formula & system & theory & quadrupole coupling eQVzz/h of ⁶⁷Zn [MHz] & net spin on the atom (in its Voronoi cell) [electrons] \\
\hline
B4 ZnO & substitutional N impurity at the O site next to a Zn interstitial, charge +2, spin 1/2, about C1 symmetry, nucleus: Zn with 3 O at 1.91 to 2.00 Å and 1 N at 2.20 Å, 2.2 Å from the atom with the most spin & DD-PBE0 on HSE06 geometries & 32.1 & 0.029 \\